{"compound": "InSnPo", "space_group": "R-3m", "method": "r²SCAN+rVV10", "ΔH_f [eV/atom]": -0.19}
{"compound": "paradamite (Zn₂(AsO₄)(OH))", "method": "HSE06", "calculated direct band gap [eV]": 4.59, "calculated electronic band gap E_g with SOC included [eV]": 4.51}
{"compound": "YZr3F15", "space_group": "C2/c", "method": "r²SCAN shifted to the HSE06 gap", "long-wavelength limit of the optical refractive index n_∞": 1.55, "high-frequency dielectric constant ε_∞": 2.40, "real part of the complex refractive index at 589 nm": 1.56, "birefringence Δn at long wavelengths": 0.020, "optical birefringence at 589 nm": 0.020, "V-number": 77}
{"compound": "Ta₄Ir₂N (tantalum iridium nitride)", "space_group": "Fd3̄m", "method": "r2SCAN", "cell volume per atom [A^3/atom]": 15.0}